DFT results

With MACE-MPA-0 (machine-learned potential), we obtain for a V_{As}^0 center (site 1 of 2) in Al7 As2 P5 (space group R3m) (relative to the pure elements, supercell of 56 atoms) a formation energy of 3.13 eV. Calculations on P substituting for Se (3-fold site) in Bi10Se3 (space group R-3m) (1 in 12) with rVV10 yield a substitution energy of 1.02 eV. Calculations on zinc-blende beryllium polonide with revTPSS yield a volume of 25.1 Å³ per atom. With r2SCAN+rVV10, we obtain for a V_{Rh}^0 center in Rh1 Ru1 Zr4 (space group P4/mmm) (relative to the pure elements, supercell of 24 atoms) (remark: doubtful: it includes the strain energy of another functional's geometry) a formation energy of 2.46 eV. Calculations on Ge substituting for Al in beta1-Cu3Al (space group Fm-3m) (1 in 8) with HSE12 yield a density of states within about 0.4 eV of the Fermi level of 0.217 states/eV per atom. Calculations on a (010)-oriented Hf3 N6 Ta1 Ti2 surface (space group C2/m) (9.3 Å thick layer) with HSE06 yield a calculated band gap of 0.00 eV. With PBEsol, we obtain for a (010)-oriented Bi5 Te1 Y6 surface (space group C2/m) (6.6 Å thick layer) a surface energy of 1.13 J/m². With r2SCAN, we obtain for a (110)-oriented Sc1 Zn2 Zr1 surface (space group Fm-3m) (9.3 Å thick layer) a density of states within about 0.2 eV of the Fermi level of 0.865 states/eV per atom. With MACE-MPA-0 (machine-learned potential), we obtain for a (010)-oriented Co1 Ge1 Zr1 surface (space group Pnma) (9.7 Å thick layer) a surface energy of 2.07 J/m². With r2SCAN, we obtain for B1 C3 K2 N3 (space group Fdd2) a calculated widest gap near the Fermi level of 3.932 eV and a calculated gap between filled and empty levels of 2.746 eV. Calculations on a (10-10)-oriented Mg1 S2 Sc1 surface (space group R-3m) (10.4 Å thick layer) with r2SCAN+D3(BJ)-ATM yield a density of states within about 0.2 eV of the Fermi level of 0.261 states/eV per atom. With PBEsol, we obtain for the (11-20) surface of InAl2PSb2 (space group P3m1) (6.4 Å film) an electron affinity of 4.84 eV. Calculations on a V_{Se}^0 center (site 1 of 3) in Pt3 S2 Se3 Te1 (space group P3m1) (simulation box of 36 atoms) with rVV10 yield a density of states within about 0.4 eV of the Fermi level of 0.318 states/eV per atom. With MS-B86bl, we obtain for a V_{La}^0 center in La1 Os4 Y1 (space group F-43m) (simulation box of 48 atoms) a density of states within about 0.4 eV of the Fermi level of 1.129 states/eV per atom. With r2SCAN, we obtain for a Cu_{Ni} center (site 1 of 2) in Al4 Ni2 Pt1 Ru1 (space group P4/mmm) (substitution level 1/8) a density of states within about 0.4 eV of the Fermi level of 0.358 states/eV per atom. Calculations on a (100)-oriented lead dioxide surface (space group Pnma) (16.3 Å thick layer) with r2SCAN yield a surface energy of 0.64 J/m². Calculations on CsRbLiSb (space group P21/m) with r2SCAN yield a mean distance from Cs to its 15 nearest neighbours of 4.189 Å and a mean distance from Rb to its 15 nearest neighbours of 4.210 Å. With vdW-DF3-opt1, we obtain for As1 C2 Nb4 Zn1 (space group Amm2) a density of states within about 0.4 eV of the Fermi level of 0.363 states/eV per atom. Calculations on the (10-10) surface of BaO (space group P63/mmc) (7.8 Å film) with HSE06 yield a calculated smallest direct gap of 2.749 eV. In experiments on bulk BaO (NaCl type, Fm-3m), the smallest direct gap is 3.98 eV (single crystal, 2 K, direct gap at X point). Calculations on a (100) film of Fr2SnI4 (about 12 Å thick (on the ordered crystal's own axes)) with PBEsol yield an ionization energy of 4.63 eV. With r2SCAN, we obtain for the (10-11) surface of PtAg2 (space group P-3m1) (6.9 Å film) a surface energy of 1.49 J/m². Calculations on a freestanding sheet of Cl6 Mg1 Mn2 (space group C2/m) (2-layer-thick film) with rVV10 (remark: not the ground state) yield a largest spin moment on one atom of 4.490 μB. With LDA, we obtain for an As_{Ge} center (site 1 of 3) in Ge3 Si10 Sn3 (space group Cm) (substitution level 1/6) (remark: doubtful: it includes the strain energy of another functional's geometry) a substitution energy of 0.25 eV. Calculations on Cl4 Cs2 F1 Zn1 (space group P4/mmm) with SevenNet-l3i5 (machine-learned potential) (remark: doubtful: the cell and its end members may not have kept one structure) yield an energy of mixing from Cs2ZnF5 and Cs2ZnCl5 in the P4/mmm structure of -6.672 meV/atom. Calculations on a (001)-oriented Au2 Cu1 surface (space group I4/mmm) (5.5 Å thick layer) with r2SCAN yield a mean distance to the nearest neighbour of 2.664 Å, a distance between the film's outermost nuclei of 3.502 Å and a shortest distance between two atoms of 2.664 Å. Calculations on O1 Sn2 Sr6 (space group P21/c) with HSE06 yield a calculated widest gap near the Fermi level of 0.418 eV and a calculated gap between filled and empty levels of 0.418 eV. With PBEsol, we obtain for a neutral Ir interstitial in Y4Ir7Ge6 (space group Im-3m) (34-atom cell, from the pure elements) a formation energy of 4.13 eV. Calculations on a (001)-oriented aluminum antimonide surface (space group P42/mnm) (10.9 Å thick layer) with LDA (remark: doubtful: it includes the strain energy of another functional's geometry) yield a surface energy of 0.60 J/m². With r2SCAN, we obtain for an Ag_{In} center (site 1 of 2) in As1 In1 Pd3 (space group P1) (substitution level 1/6) a density of states within about 0.4 eV of the Fermi level of 0.389 states/eV per atom. With PBEsol, we obtain for a Si_{Co} center in D019 WCo3 (substitution level 1/18) a substitution energy of -0.59 eV. With PBEsol, we obtain for Al1 Au2 Ca1 Ga1 (space group P4/nmm) a lowest optical phonon at the zone centre (negative if imaginary) of 40.89 cm⁻¹. With r2SCAN+rVV10, we obtain for the (001) surface of VP4 (space group C2/m) (9.8 Å film) (remark: doubtful: it includes the strain energy of another functional's geometry) a surface energy of 1.64 J/m².